| crystal | symmetry | functional | total mag. moment w/o 4f contribution [μB per formula unit] | magnetization μ₀M without 4f moments [T] |
|---|---|---|---|---|
| K4SmNp3O12 | P-1 | r2SCAN+U | 2 | 0.073 |